DFT results

At the HSE06 on r²SCAN geometries level, an In atom (bonded to 5 O at 2.05 to 2.59 Å) in amorphous InGaZnO₄ with a low mass density of 5.53 g cm⁻³ (pristine, quenched model 7) (remark: such values missed their lab check, which had only other elements; a learned potential made the glass) shows a ¹¹⁵In C_Q of -242 MHz. At the (RPA+rSE)@PBEsol//r²SCAN+rVV10 level, the reaction HF(g) → HF(surface, split or whole) on α-cristobalite SiO2(101) with 4.9 single silanols per nm², after adsorbing 4.9 HF per nm² (1.63 nm² cell) (remark: not checked against measurements) shows an integral reaction energy at this coverage, averaged from zero coverage of -0.85 eV.